First-principles data

Compound	Symmetry	Case	Method	Remark	E_vac − E_CBM [eV]
RbGeVCl6	No. 149	(11-20) face, 9.8 Å thick	HLE16	-	7.50
pilsenite (Bi4Te3)	No. 166	(11-20) face, 9.0 Å thick	GGA-PBEsol	-	4.05
In3ScY2Se6	No. 12	(010) face, 18.0 Å thick	GGA-PBEsol	-	3.19
ZnSiSb2	I-42d	(110) surface, 12.8 Å film	optB88-vdW	-	4.50
TaNa3S4	No. 121	(100) face, 6.2 Å thick	GGA-PBEsol	-	2.84
TeSe2	-	sheet	HSE12	-	5.04
Pb2SrF6	No. 71	(001) face, 18.6 Å thick	HLE16	-	1.96
AlInBP3	No. 156	(11-20) face, 5.6 Å thick	GGA-PBEsol	-	4.39
AgLiC2	No. 187	(11-20) face, 9.4 Å thick	optB88-vdW	-	4.50
TiCdTeO6	No. 149	(11-20) face, 5.2 Å thick	r²SCAN	-	5.42
ZnBeS2	No. 33	(100) face, 6.2 Å thick	r²SCAN	-	2.83
AlFrPo2	No. 15	(001) face, 12.3 Å thick	HSE	-	2.73
Zn2AgBO4	No. 121	(100) face, 9.5 Å thick	r²SCAN	-	5.49
CrLiRb2Br6	No. 164	(10-10) face, 18.9 Å thick	HSE	-	3.40
PdPtSe4	No. 12	sheet, number of layers: 1	DFT-LDA	-	5.02
ordered MoSSe0.5Te0.5	-	P-on-Se substitution (P_Se) in a sheet, site fraction 1/6	r²SCAN	doubtful	4.91